Calculated properties

## non-crystalline FeZrBP (atomic ratio Fe:Zr:B:P = 65:5:17:13)
DFT-r2SCAN results
remark: a learned potential made the glass; the density missed its lab check
mean coordination by solid-angle shells: 11.850
mean bond length by solid-angle shells: 2.503 Å

## amorphous Fe74B12C9Nb5
DFT-r2SCAN results
remark: a learned potential made the glass; the density missed its lab check
mean coordination by solid-angle shells: 11.825
mean bond length by solid-angle shells: 2.499 Å

## non-crystalline FeTaB (atomic ratio Fe:Ta:B = 65:17:18)
DFT-r2SCAN results
remark: a learned potential made the glass; the density missed its lab check
mean coordination by solid-angle shells: 12.085
mean bond length by solid-angle shells: 2.553 Å

## non-crystalline TiAlB (atomic ratio Ti:Al:B = 69:25:6)
DFT-r2SCAN results
remark: a learned potential made the glass; the density missed its lab check
mean coordination by solid-angle shells: 11.927
mean bond length by solid-angle shells: 2.864 Å

## amorphous Cu70P16Zr14
DFT-r2SCAN results
remark: a learned potential made the glass; the density missed its lab check
mean coordination by solid-angle shells: 11.523
mean bond length by solid-angle shells: 2.631 Å

## amorphous Ni68W21Ti11
DFT-r2SCAN results
remark: a learned potential made the glass; the density missed its lab check
mean coordination by solid-angle shells: 12.212
mean bond length by solid-angle shells: 2.581 Å

## non-crystalline CoNbB (atomic ratio Co:Nb:B = 71:13:16)
DFT-r2SCAN results
remark: a learned potential made the glass; the density missed its lab check
mean coordination by solid-angle shells: 12.120
mean bond length by solid-angle shells: 2.483 Å

## amorphous Ti57Zr33Si10
DFT-r2SCAN results
remark: a learned potential made the glass; the density missed its lab check
mean coordination by solid-angle shells: 12.093
mean bond length by solid-angle shells: 2.98 Å

## non-crystalline TiCuB (atomic ratio Ti:Cu:B = 50:29:21)
DFT-r2SCAN results
remark: a learned potential made the glass; the density missed its lab check
mean coordination by solid-angle shells: 11.857
mean bond length by solid-angle shells: 2.64 Å

## non-crystalline FeCoY (atomic ratio Fe:Co:Y = 66:20:14)
DFT-r2SCAN results
remark: a learned potential made the glass; the density missed its lab check
mean coordination by solid-angle shells: 12.330
mean bond length by solid-angle shells: 2.713 Å

## non-crystalline CoZrCr (atomic ratio Co:Zr:Cr = 73:20:7)
DFT-r2SCAN results
remark: a learned potential made the glass; the density missed its lab check
mean coordination by solid-angle shells: 12.300
mean bond length by solid-angle shells: 2.652 Å

## non-crystalline NiZrTi (atomic ratio Ni:Zr:Ti = 60:29:11)
DFT-r2SCAN results
remark: a learned potential made the glass; the density missed its lab check
mean coordination by solid-angle shells: 12.010
mean bond length by solid-angle shells: 2.73 Å

## non-crystalline FeZrB (atomic ratio Fe:Zr:B = 78:7:15)
DFT-r2SCAN results
remark: a learned potential made the glass; the density missed its lab check
mean coordination by solid-angle shells: 12.230
mean bond length by solid-angle shells: 2.549 Å

## non-crystalline CoZrMoB (atomic ratio Co:Zr:Mo:B = 62:20:5:13)
DFT-r2SCAN results
remark: a learned potential made the glass; the density missed its lab check
mean coordination by solid-angle shells: 11.920
mean bond length by solid-angle shells: 2.599 Å

## non-crystalline MgCuP (atomic ratio Mg:Cu:P = 56:23:21)
DFT-r2SCAN results
remark: a learned potential made the glass; the density missed its lab check
mean coordination by solid-angle shells: 10.607
mean bond length by solid-angle shells: 2.869 Å

## non-crystalline CoZrP (atomic ratio Co:Zr:P = 76:18:6)
DFT-r2SCAN results
remark: a learned potential made the glass; the density missed its lab check
mean coordination by solid-angle shells: 12.300
mean bond length by solid-angle shells: 2.629 Å

## amorphous Ni78Hf22
DFT-r2SCAN results
remark: a learned potential made the glass; the density missed its lab check
mean coordination by solid-angle shells: 12.036
mean bond length by solid-angle shells: 2.597 Å

## non-crystalline CaMgSi (atomic ratio Ca:Mg:Si = 36:25:39)
DFT-r2SCAN results
remark: a learned potential made the glass; the density missed its lab check
mean coordination by solid-angle shells: 11.213
mean bond length by solid-angle shells: 3.206 Å

## non-crystalline ZrWY (atomic ratio Zr:W:Y = 53:32:15)
DFT-r2SCAN results
remark: a learned potential made the glass; the density missed its lab check
mean coordination by solid-angle shells: 12.361
mean bond length by solid-angle shells: 3.157 Å

## non-crystalline CoZr (atomic ratio Co:Zr = 83:17)
DFT-r2SCAN results
remark: a learned potential made the glass; the density missed its lab check
mean coordination by solid-angle shells: 12.385
mean bond length by solid-angle shells: 2.623 Å

## non-crystalline ZrIrNi (atomic ratio Zr:Ir:Ni = 55:37:8)
DFT-r2SCAN results
remark: a learned potential made the glass; the density missed its lab check
mean coordination by solid-angle shells: 12.053
mean bond length by solid-angle shells: 2.997 Å

## non-crystalline CoZrMoSi (atomic ratio Co:Zr:Mo:Si = 60:12:8:20)
DFT-r2SCAN results
remark: a learned potential made the glass; the density missed its lab check
mean coordination by solid-angle shells: 12.190
mean bond length by solid-angle shells: 2.611 Å

## amorphous Fe68B14Ga12Zr6
DFT-r2SCAN results
remark: a learned potential made the glass; the density missed its lab check
mean coordination by solid-angle shells: 12.120
mean bond length by solid-angle shells: 2.557 Å

## non-crystalline ZrCu (atomic ratio Zr:Cu = 57:43)
DFT-r2SCAN results
remark: a learned potential made the glass; the density missed its lab check
mean coordination by solid-angle shells: 12.133
mean bond length by solid-angle shells: 2.954 Å

## non-crystalline NiW (atomic ratio Ni:W = 85:15)
DFT-r2SCAN results
remark: a learned potential made the glass; the density missed its lab check
mean coordination by solid-angle shells: 12.120
mean bond length by solid-angle shells: 2.511 Å

## non-crystalline CoZrCr (atomic ratio Co:Zr:Cr = 76:19:5)
DFT-r2SCAN results
remark: a learned potential made the glass; the density missed its lab check
mean coordination by solid-angle shells: 12.410
mean bond length by solid-angle shells: 2.652 Å

## non-crystalline WZrB (atomic ratio W:Zr:B = 60:24:16)
DFT-r2SCAN results
remark: a learned potential made the glass; the density missed its lab check
mean coordination by solid-angle shells: 12.187
mean bond length by solid-angle shells: 2.866 Å

## non-crystalline NiWZr (atomic ratio Ni:W:Zr = 85:8:7)
DFT-r2SCAN results
remark: a learned potential made the glass; the density missed its lab check
mean coordination by solid-angle shells: 12.140
mean bond length by solid-angle shells: 2.536 Å

## non-crystalline WMoLa (atomic ratio W:Mo:La = 78:16:6)
DFT-r2SCAN results
remark: a learned potential made the glass; the density missed its lab check
mean coordination by solid-angle shells: 12.703
mean bond length by solid-angle shells: 2.937 Å

## amorphous Zr60B40
DFT-r2SCAN results
remark: a learned potential made the glass; the density missed its lab check
mean coordination by solid-angle shells: 11.090
mean bond length by solid-angle shells: 2.813 Å